First-principles data

r2SCAN predicts that In11(CN2)3N9 (P31m) has a net magnetization of 0.00 μB/atom.